YSF(0001) (P6$_{3}$/mmc) with a CdBr$_{2}$(0001) (P6$_{3}$mc) [4H polytype] overlayer | r2SCAN+rVV10 | W$_{sep}$ 0.204 J m-2 | closest atomic contact across the interface 3.18 angstrom | interface dipole -0.831 eV
Ba$_{2}$ZrO$_{4}$(001) (I4/mmm)/BaZrO$_{3}$(100) (Pm$\bar{3}$m) heterostructure | r2SCAN+rVV10 with HSE06 band edges | valence band offset E$_{v}$(Ba$_{2}$ZrO$_{4}$) − E$_{v}$(BaZrO$_{3}$) 0.0950 eV | conduction band offset E$_{c}$(Ba$_{2}$ZrO$_{4}$) − E$_{c}$(BaZrO$_{3}$) 0.0258 eV
tetragonal Al$_{2}$IrMg$_{2}$ (P4/nmm) | GGA-PBEsol | heat of formation -0.19 eV/atom
orthorhombic CuGaO$_{4}$Zn$_{2}$ (Pmn2$_{1}$), partner: Pt(111) | r2SCAN+rVV10 | adhesion energy per unit area on Pt(111) calculated with r2SCAN+rVV10 1.65 J m-2 | adhesion-to-cohesion ratio for contact with platinum (111) at the r²SCAN-rVV10 level 0.39 | γ$_{int}$ with Pt(111) (r²SCAN+rVV10) 1.41 J m-2